At the GGA-PBEsol level, Y3Au2 (space group P4/mbm) shows a calculated band gap of 0.00 eV.

According to GGA-PBE, the (001) surface of ZrRuP (space group Pnma) (7.3 Å film) has a density of states within about 0.2 eV of the Fermi energy of 0.860 states/eV per atom.

According to PET-OMAD-S (machine-learned potential), Ge2CSi7 (space group Cm) has an incompressibility of 96 GPa.

At the GGA-PBE level, a (110)-oriented Co2FeSi surface (space group Fm-3m) (4.0 Å thick) shows a WF of 4.73 eV.

According to HSE06+D3(BJ), a (010)-oriented In3PSb2 surface (space group Imm2) (13.4 Å thick) has a conduction band minimum below the vacuum level of 3.89 eV.

According to PET-OMat-S (machine-learned potential), a neutral vacant magnesium site (Va(Mg)) in MgAg2SiS4 (space group I-4) (32-atom supercell, referenced to the pure elements) has a defect formation energy of 4.19 eV.

According to GGA-PBE, a (11-20)-oriented hexagonal GaP surface (5.8 Å thick) has a γ_surf of 0.70 J/m^2. When GaP (F-43m) is measured, the surface energy is 2.6 J/m² (single crystal, (100) face, indentation bend fracture).

At the BLYP level, a (10-10)-oriented ZrAlN2 surface (space group P-3m1) (5.2 Å thick) shows a WF of 3.67 eV.

At the GGA-PBEsol level, a neutral vacant nickel site (Va(Ni)) (site 1 of 2) in Ni3Si (space group P4/mmm) (biaxially strained by +2% in the (001) plane, cell of 32 atoms) shows a density of states within about 0.4 eV of the Fermi energy of 0.555 states/eV per atom.

At the GGA-PBEsol level, a (001) film of FeB (about 8 Å thick, with Ni for the outermost Fe) shows an average nearest-neighbour interatomic distance of 1.899 Å, a height difference Δz between the highest and lowest atoms of 6.832 Å and a first-neighbor distance from a substitutional site to the film's host atoms of 2.016 Å.

At the GGA-PBEsol level, FePd (space group P63/mmc) shows an incompressibility of 190 GPa.

At the GGA-PBE level, the (010) surface of Sb4S3Te3 (space group C2/m) (6.1 Å film) (remark: doubtful: the gap is so narrow that the bands may be crossed or inverted) shows a calculated direct gap E_g,dir of 0.191 eV.

At the PET-OMAD-S (machine-learned potential) level, a neutral vacant tungsten site (Va(W)) in WMoO2S2 (space group P-6m2) (24-atom supercell, referenced to the pure elements) (remark: doubtful: it includes the strain energy of another functional's geometry) shows a defect formation energy of 5.70 eV.

At the EAM (force field) level, a (0001)-oriented Fe2PtNi9 surface (space group P-3m1) (18.6 Å thick) shows a γ_surf of 1.71 J/m^2.

At the GGA-PBE level, a neutral gallium-on-lithium antisite (Ga(Li)) in LiGaSe2 (space group R3m) (simulation box of 28 atoms) shows a mean radial displacement of the defect's first coordination shell (positive outward) of -0.014 Å and a max. displacement of host atoms of 0.207 Å.

At the HSEsol level, a (11-20)-oriented Al2NP surface (space group P3m1) (7.0 Å thick) shows a calculated band gap of 2.33 eV.

At the r²SCAN level, a (11-20)-oriented ordered In0.8Ga0.2As surface (space group R3m) (6.4 Å thick) shows a conduction band minimum below the vacuum level of 4.52 eV.

At the GGA-PBE level, NaRhO2 (space group R-3m) shows a static dielectric constant of 10.7.

At the PET-OMat-S+D3(BJ) (machine-learned potential) level, a 2D form of SnPtS4 (space group C2/m) (2-layer) shows a cleaving energy of 0.40 J/m^2.

According to DFT-LDA, a (100)-oriented Re2Ni4GaAl surface (space group C2/m) (10.6 Å thick) (remark: doubtful: it includes the strain energy of another functional's geometry) has a γ_surf of 2.92 J/m^2.

According to r²SCAN, the (11-20) surface of TaNbCN (space group R3m) (9.5 Å film) (remark: doubtful: it includes the strain energy of another functional's geometry) has a γ_surf of 2.87 J/m^2.

At the PET-OMAD-S (machine-learned potential) level, a neutral vacant titanium site (Va(Ti)) (site 2 of 2) in ordered Hf0.2Ti0.8Se2 (space group P-3m1) (45-atom supercell, referenced to the pure elements) (remark: doubtful: it includes the strain energy of another functional's geometry) shows a defect formation energy of 5.92 eV.

According to PET-OMat-S (machine-learned potential), the (001) surface of MgO (space group Fm-3m) (17.0 Å film) has a γ_surf of 0.88 J/m^2. In experiments on it, the surface energy is 1.2 J/m² ((001) face, extrapolated to 0 K, cleavage or contact angle).

At the SevenNet-l3i5+D3(BJ) (machine-learned potential) level, a (11-20)-oriented BaYbPBr surface (space group R3m) (4.4 Å thick) shows a γ_surf of 0.66 J/m^2.